Computed values

Formula, Symmetry, System, Functional, Remark, Result
CoSi, P213, "free-standing 0.22 nm thick (100) film, 4 atomic layers, both faces Co/Si-terminated and cut 0.87 Å above the next Co/Si layer", RPBE on rescaled r2SCAN geometries, the relaxation wasn't fully converged; functionals differ widely on its moments, DOS at EF 0.677 states/(eV atom)
AlBr3(ads) → AlBr2(ads) + Br(ads) on Al-terminated γ-TiAl(110), -, -, RPBE//rev-vdW-DF2, -, activation barrier relative to the adsorbed reactant 0.09 eV; saddle-point energy with respect to the gaseous reactant -1.16 eV
the reaction RhCl2* → RhCl* + Cl* on Rh(111) precovered with 15.9 Si per nm², -, 1.01 nm² cell, harmonic transition-state theory on r2SCAN+rVV10//rev-vdW-DF2, the same calculation in rev-vdW-DF2 missed its lab check on clean surfaces' barriers; the slab's lower magnetic state isn't used, "log10(k_rev/s⁻¹) at 300 °C, per site at unit coverages 9.1"
hexagonal La2O3, P-3m1, "vacancy of O next to interstitial H, charge -2, spin 3/2, on the O site with 4 La at a mean 2.39 Å, about C3v symmetry, nucleus: La with 7 O at 2.35 to 2.86 Å and 1 H at 2.44 Å, 6.07 Å from the atom with the most spin", HSE06, the ground state is unsure, net spin within the atom's Voronoi cell 0.017 electrons; s-orbital spin population in the atom's PAW sphere 0.001 electrons; l = 1 component of the spin population in the atom's PAW sphere 0.002 electrons; atomic d spin population ρd (PAW sphere) 0.009 electrons; f component of the site's PAW-sphere spin magnetisation 0.003 electrons
isolated neutral Be–Ga atom pair, -, "state: lowest found, energy reference: free atoms", scalar-relativistic LDA, not checked against measurements, interaction energy ΔE_int at 0.35 Å 706.4 eV; interaction energy ΔE_int at 0.4 Å 511.9 eV; interaction energy ΔE_int at 0.45 Å 379.5 eV; interaction energy ΔE_int at 0.5 Å 283.5 eV; interaction energy ΔE_int at 0.6 Å 160.3 eV; interaction energy ΔE_int at 0.7 Å 94.01 eV
orthorhombic LaNi2AsN, "Cmcm, orthorhombic", "crystal structure from r2SCAN, cell edges a, c, b in order of increasing length", r²SCAN, -, Fermi velocity averaged over the Fermi surface 3.01 ×10⁵ m/s
"CO on CH3-terminated Si(111), all top-layer Si dangling bonds capped by CH3", -, "molecular adsorption, coverage 0.87 nm⁻²", RPBE-D3//r2SCAN+rVV10, not checked against measurements, "adsorption energy, defined as E(adsorbate/surface) − E(surface) − E(free adsorbate) -0.10 eV"
reduced-density amorphous InGaZnO4 (ρ = 5.53 g cm⁻³), -, "In atom (bonded to 6 O at 2.10 to 2.30 Å), sample 4, generated by quenching, no defect introduced", HSE06 on r2SCAN geometries, "such values missed their lab check, which had only other elements; a learned potential made the glass", nuclear quadrupole interaction constant C_Q(¹¹⁵In) 214 MHz
NH2(ads) on hex. MoSi2(10-11) (Si-term.), -, -, rev-vdW-DF2, -, "d_min(N–Si), adsorbate N to surface Si 1.84 angstrom; d_min(N–Mo), adsorbate N to surface Mo 2.31 angstrom; longest N-H bond length in the adsorbate 1.03 angstrom"
"La- and Ta-codoped o-Hf0.5Zr0.5O2 (Pca2₁), La at 3.12% and Ta at 3.12% of the cation sublattice", -, "fully relaxed, single Hf15Zr15LaTaO64 SQS", HSE06 on r2SCAN+rVV10 geometries, not checked against measurements, calculated electronic band gap (counting any defect levels) 5.31 eV
the gas-phase reaction AuMe3(CNMe) → AuMe3 + CNMe, -, CNMe: methyl isocyanide, a collision-limit estimate on PBE0-D3(BJ), not checked against measurements, log10 of the upper limit to the high-pressure-limit rate constant (s⁻¹) at 200 °C 1.6; log10 of the upper limit to the high-pressure-limit rate constant (s⁻¹) at 300 °C 4.4; log10 of the upper limit to the high-pressure-limit rate constant (s⁻¹) at 400 °C 6.3
F adatom on Mo(110), -, -, rev-vdW-DF2, this method missed its lab check, energy of adsorption (negative = exothermic) -5.18 eV; formation energy relative to HF(g) and H2(g) -1.29 eV
zircon-type ZrSiO4, -, "N_O defect, charge 0, spin 1/2, about Cs symmetry, nucleus: Zr with 7 O at 2.12 to 2.30 Å and 1 N at 2.19 Å, 2.19 Å from the atom with the most spin", PBEsol on HSE06 geometries, the isotropic part lacks core polarization, ⁹¹Zr dipolar hyperfine term T (A∥ = a_iso + 2T) -0.88 MHz
parallel-stacked bilayer WSe2 along the AbA BcB → AbA CaC sliding path, -, "out-of-plane pressure of 8 GPa, stacking labeled bottom to top, anions in uppercase", optB86b-vdW, not checked against measurements, "a (fixed at the monolayer value) 3.297 angstrom; change in the vacuum-to-vacuum electric potential difference, top minus bottom 255.7 mV; magnitude of ΔP_2D/2 on switching (out-of-plane dipole per unit area) 1.132 pC/m; 2D elastic stiffness constant C11 of the monolayer 125.7 N/m; 2D elastic stiffness constant C12 of the monolayer 22.8 N/m"
FSG (SiOF) with 7 at.% F (modeled as Si36F8O68), -, "one H2O molecule, saddle-point configuration at one amorphous cell's Si7O7 ring bottleneck, nearest atom 2.08 Å from the center in the gas-free matrix, minimum penetrant–matrix distance H–O 2.17 Å", r2SCAN+rVV10, "the glass is a bond-switching model; one of the path's saddles is unconfirmed, so the barrier may be too low", sum of the net Bader charges of the molecule's atoms 0.00 e; longest molecular bond length 0.968 angstrom; largest shift in position of a host atom 0.65 angstrom; energy cost of deforming the glass 0.35 eV
Pt, Fm-3m, "slip by 1/6[11-2] on (111), under 3% tensile strain along the plane's normal, counting the work against that constant stress", RPBE on r2SCAN geometries, not checked against measurements, "γ-surface energy at the full slip vector, atoms relaxed only perpendicular to the slip plane 196 mJ/m²"
NiAs-type rhodium monotelluride, -, DFT-r2SCAN optimised crystal structure, r2SCAN + Boltzmann transport with a constant mean free path, this method missed its lab check; the mean Hall coefficient's sign depends on the scattering that is assumed, "ordinary low-field Hall coefficient RH for B ∥ a at 295 K (negative for electrons) -0.472 ×10⁻¹⁰ m³/C; low-field ordinary Hall coeff. (295 K, B ∥ c, n-type negative) -0.696 ×10⁻¹⁰ m³/C; direction-averaged initial slope dρ_H/dB of the ordinary Hall resistivity at 295 K (negative if electron-like) -0.547 ×10⁻¹⁰ m³/C"
B-tantalum pentoxide, "C2/c, monoclinic", Sb_Ta defect, DD-RSH-CAM, -, "nearest-neighbor Sb-O distance (charge state +2) 1.86 angstrom; distance of the Sb atom from the lattice site, charge +2 0.21 angstrom; nearest-neighbor Sb-O distance (charge state +1) 1.92 angstrom; distance of the Sb atom from the lattice site, charge +1 0.20 angstrom; nearest-neighbor Sb-O distance (charge state 0) 1.89 angstrom; distance of the Sb atom from the lattice site, charge 0 0.10 angstrom"
a-Al2O3 slab with 7.2 surface OH per nm², -, "reaction SiH4 → SiH3* + H*, 1.11 nm² surface unit cell", rev-vdW-DF2//r2SCAN+rVV10, r2SCAN+rVV10 missed its lab check on barriers; one patch of a glass that a learned potential made; the slab has a lower form, transition-state energy relative to the separated reactants 0.57 eV
gas-phase dissociation Zr(OMe)3(SMe) → Zr(OMe)2(SMe) + OCH3, -, -, ωB97M-V//ωB97X-D3(BJ), not checked against measurements, bond dissociation energy (BDE) at 0 K 4.88 eV
Y5Ru2, C2/c, "r2SCAN structure, axes b < c < a", HSE06 + Boltzmann transport with a constant mean free path, the same calculation in r2SCAN missed its lab check, apparent carrier concentration from the magnitude of the mean Hall coefficient at 295 K 0.828 ×10²² cm⁻³; Hall mobility at 295 K normalized to a 1 nm mean free path 2.24 cm²/Vs
Lu2AlSi2, Immm, "r2SCAN structure, axes a < b < c", LAK, -, Fermi velocity averaged over the Fermi surface 6.42 ×10⁵ m/s
"dissociative electron ionisation of isolated Ge(SiH3)3 (products: Ge(SiH3)2, SiH3⁺, 2 e⁻)", -, -, ωB97M-V//ωB97X-D3(BJ), not checked against measurements, thermochemical threshold Eth(0 K) 10.28 eV
*CH2CHCHN(CH2)CH2 → *CH2NCH2 + *CH2CHCH on the Si-terminated (111) facet of NiSi2, -, -, rev-vdW-DF2, not checked against measurements, "reaction energy relative to isolated adsorbed species, without coadsorbate interactions 0.00 eV"
gaseous WOI2, -, name: diiodooxotungsten, ωB97M-V//ωB97X-D3(BJ), -, energy change of the cation on relaxation from the neutral geometry -0.12 eV; change in anion energy upon geometry optimization from the neutral structure -0.08 eV
"Y- and Nb-codoped o-ZrO2 (Pca2₁), Y at 6.25% and Nb at 6.25% of the cation sublattice", -, "ε_biax = 0%, (001) film, one Zr28Y2Nb2O64 SQS, monodomain, axes: 1 long, 3 along P (P = 0 in fluorite)", LDA, not checked against measurements, "d33,eff of a clamped film along the film normal -5.05 pm/V"
"F2 adsorbed on 4H-SiC(0001), with one H on each top Si atom", -, "coverage 1.02 per nm², intact", rev-vdW-DF2//r2SCAN+rVV10, "not checked against measurements; at best metastable, as a reacted form is lower in r2SCAN+rVV10", "adsorption energy, defined as E(adsorbate/surface) − E(surface) − E(free adsorbate) -0.08 eV"
CH3CCH adsorbed on C49 TiSi2(021) with Si termination (a < c < b setting), -, -, optB88-vdW//rev-vdW-DF2, the same calculation in rev-vdW-DF2 missed its lab check on binding energies, Gibbs adsorption energy within the harmonic approximation at 200 °C and 10 Pa -0.81 eV; Gibbs adsorption energy within the harmonic approximation at 300 °C and 10 Pa -0.54 eV; Gibbs adsorption energy within the harmonic approximation at 400 °C and 10 Pa -0.26 eV
amorphous Ga-Zn oxide (Ga:Zn = 1:1), -, "Ga atom (neighbours O at 1.83, 1.83, 1.90 and 1.90 Å; nearest metal Zn at 3.07 Å; 7.18 Å from the defect) at an O vacancy holding one H (charge 0; as H on metal; the missing O was bonded to 1 Ga and 3 Zn; nearest metals Zn at 2.0 Å, Zn at 2.0 Å, Ga at 2.0 Å, Zn at 2.1 Å and Zn at 3.6 Å)", HSE06 on r2SCAN geometries, a learned potential made the glass; this form is never the stable one in HSE06, s-orbital spin population in the atom's PAW sphere 0.005 electrons; p contribution to the atom's net spin in its projector augmented-wave (PAW) sphere 0.006 electrons; nd↑ − nd↓ in the atom's PAW sphere 0.001 electrons
Si22C22O33H66 model of organosilicate glass (SiCOH) with a methyl-to-silicon ratio of 1, -, "reaction Si-O + NH3 → Si-NH2 + H-O of one molecule with one Si-O bond, single site chosen for a low-energy TS and product: bond length 1.65 Å, Si under attack bound to 3 O and 1 C, departing O bound to 2 Si with a bond angle of 128°", PBE0-D3(BJ) on r2SCAN+rVV10 geometries, not checked against measurements; the glass is a bond-switching model, reactant complex energy with respect to the isolated molecule and the empty glass -0.19 eV
Si(001)–Si4O5N2 interface, -, added O atom (bonded to 2 Si at 1.61 to 1.64 Å with an angle of 147°; 0.9 Å into the Si from the interface) at interstitial O (charge 0; 0.9 Å into the Si from the interface) in a stack, HSE06 ΔSCF, atoms' shifts narrowly missed their lab check; one small model of the interface; includes this model's interface dipole, "O 1s BE shift (reference: mean peak position inside the amorphous Si4O5N2, defect absent) -1.09 eV"
"monoclinic (P21/c) Hf0.5Zr0.5O2 with Y on 12.5% of the cation sites, Ce on 6.25% of the cation sites and compensating vacancies on 3.12% of the O sites", -, "stress-free, one quasi-random Hf13Zr13Y4Ce2O62 cell", HSE06, not checked against measurements; the monoclinic phase is strongly distorted, calculated electronic band gap (counting any defect levels) 3.91 eV